α-cristobalite SiO2(101) with 4.9 single silanols per nm², band of the O-H stretch of OH bonded to Hf (the higher in wavenumber of 2 such; one mode per cell) at the reacting site after the step Hf-O-H* + SiH(NMe2)3 → Hf-O-SiH(NMe2)2* + HNMe2 (earlier: HfCl4 binds at O-H and loses Cl as HCl, then H2O replaces the grafted group's Cl with OH, releasing HCl (three times)), 1.6 nm² cell by r2SCAN+rVV10 (remark: such values missed their lab check in r2SCAN+rVV10; the product may have lower forms) => vibrational frequency in the harmonic approximation 3894 cm⁻¹, anharmonic frequency (Morse estimate) 3709 cm⁻¹, harmonic frequency ω of the deuterated analog (D for H) 2838 cm⁻¹